Calculated properties

Task: estimate the PBE+D3(BJ) result for an atomically thin sheet of 2H-niobium disulphide (P6₃/mmc) (5 layers).
Answer: density of states within about 0.2 eV of the Fermi level 0.855 states/eV per atom